{"compound": "Ti₅IrZn₂", "space_group": "I4/mmm, No. 139", "method": "r²SCAN", "states at the Fermi level per eV per atom of its element (Ti 3d)": 0.82, "states at the Fermi level per eV per atom of its element (Ir 5d)": 0.11, "states at the Fermi level per eV per atom of its element (Zn 3d)": 0.016}